{"formula": "gaseous AgF2", "case": "name: silver difluoride", "xc": "ωB97M-V without VV10//ωB97X-D3(BJ)", "net dipole moment [D]": 0.01}
{"formula": "gaseous CoS2", "case": "name: cobalt disulfide", "xc": "ωB97M-V without VV10//ωB97X-D3(BJ)", "remark": "a ground state's spin is unsure", "net dipole moment [D]": 0.01}
{"formula": "gaseous SiCpH3", "case": "name: (cyclopentadienyl)silane", "xc": "ωB97M-V without VV10//ωB97X-D3(BJ)", "net dipole moment [D]": 0.36}
{"formula": "an isolated pair of neutral Al and Te atoms", "case": "lowest electronic state found, positive if the Te end is positive", "xc": "scalar-relativistic r2SCAN", "dipole moment function μ(R) at R = 1.8 Å [D]": -1.44, "dipole moment function μ(R) at R = 2 Å [D]": -2.01, "dipole moment function μ(R) at R = 2.2 Å [D]": -2.53}
{"formula": "gaseous Se(NHMe)2", "xc": "PBE0-D3(BJ)", "permanent electric dipole moment [D]": 2.47, "HOMO level [eV]": -6.31, "computed energy difference between the LUMO and the HOMO [eV]": 5.95, "zero-point vibrational energy [kJ/mol]": 287.1, "standard molar entropy S°_m(298 K) [J/(mol K)]": 355, "harmonic frequency of the strongest IR band [cm^-1]": 535}
{"formula": "isolated system of one neutral bromine atom and one neutral niobium atom", "case": "lowest-lying state found, taken as positive with the positive pole at Nb", "xc": "scalar-relativistic r2SCAN", "dipole moment function μ(R) at R = 0.7 Å [D]": -3.10, "dipole moment function μ(R) at R = 0.8 Å [D]": -3.33, "dipole moment function μ(R) at R = 0.9 Å [D]": -3.12, "dipole moment function μ(R) at R = 1 Å [D]": -2.09, "dipole moment function μ(R) at R = 1.1 Å [D]": -0.90, "dipole moment function μ(R) at R = 1.2 Å [D]": -1.36}
{"formula": "gaseous AlMe2(OCH2CF3)", "xc": "PBE0-D3(BJ)", "permanent electric dipole moment [D]": 2.27, "HOMO level [eV]": -7.87, "computed energy difference between the LUMO and the HOMO [eV]": 7.32, "zero-point vibrational energy [kJ/mol]": 312.0, "standard molar entropy S°_m(298 K) [J/(mol K)]": 461, "harmonic frequency of the strongest IR band [cm^-1]": 1221}
{"formula": "isolated system of one neutral helium atom and one neutral lithium atom", "case": "lowest-lying state found, taken as positive with the positive pole at Li", "xc": "scalar-relativistic r2SCAN", "dipole moment function μ(R) at R = 0.25 Å [D]": 1.21, "dipole moment function μ(R) at R = 0.3 Å [D]": 0.33, "dipole moment function μ(R) at R = 0.35 Å [D]": -0.15, "dipole moment function μ(R) at R = 0.4 Å [D]": -0.53, "dipole moment function μ(R) at R = 0.45 Å [D]": -0.88, "dipole moment function μ(R) at R = 0.5 Å [D]": -1.19}
{"formula": "gaseous PH2(nPr)", "xc": "PBE0-D3(BJ)", "permanent electric dipole moment [D]": 1.40, "HOMO level [eV]": -7.09, "computed energy difference between the LUMO and the HOMO [eV]": 6.84, "zero-point vibrational energy [kJ/mol]": 293.5, "standard molar entropy S°_m(298 K) [J/(mol K)]": 320, "harmonic frequency of the strongest IR band [cm^-1]": 2386}
{"formula": "gaseous OsBr4", "case": "name: osmium tetrabromide", "xc": "ωB97M-V without VV10//ωB97X-D3(BJ)", "remark": "a ground state's spin is unsure", "net dipole moment [D]": 0.00}
{"formula": "gaseous Ge(NH2)2", "case": "name: diamidogermanium", "xc": "ωB97M-V without VV10//ωB97X-D3(BJ)", "net dipole moment [D]": 1.15}
{"formula": "an isolated pair of neutral H and Ge atoms", "case": "lowest electronic state found, positive if the Ge end is positive", "xc": "scalar-relativistic r2SCAN", "dipole moment function μ(R) at R = 1.2 Å [D]": -0.89, "dipole moment function μ(R) at R = 1.3 Å [D]": -0.64}
{"formula": "gaseous HfF4(OMe2)", "case": "name: (dimethyl ether)tetrafluorohafnium", "xc": "ωB97M-V without VV10//ωB97X-D3(BJ)", "net dipole moment [D]": 5.63}
{"formula": "gaseous AsMe2(tBu)", "xc": "PBE0-D3(BJ)", "permanent electric dipole moment [D]": 0.99, "HOMO level [eV]": -6.35, "computed energy difference between the LUMO and the HOMO [eV]": 6.14, "zero-point vibrational energy [kJ/mol]": 513.2, "standard molar entropy S°_m(298 K) [J/(mol K)]": 420, "harmonic frequency of the strongest IR band [cm^-1]": 3027}
{"formula": "gaseous Al(OtBu)3(C2H7N) (C2H7N has SMILES CNC)", "case": "from the crystal with space group P21/c, 4 formula units per primitive cell, hypothetical packing copied from the Ga analogue, an ordered model of a disordered crystal", "xc": "rev-vdW-DF2", "permanent electric dipole moment (μ) [D]": 3.64, "average Al-O bond distance [angstrom]": 1.730, "average Al-N bond distance [angstrom]": 2.018}
{"formula": "isolated system of one neutral arsenic atom and one neutral mercury atom", "case": "lowest-lying state found, taken as positive with the positive pole at Hg", "xc": "scalar-relativistic r2SCAN", "dipole moment function μ(R) at R = 2.4 Å [D]": -0.02, "dipole moment function μ(R) at R = 2.6 Å [D]": 0.11, "dipole moment function μ(R) at R = 2.8 Å [D]": 0.16}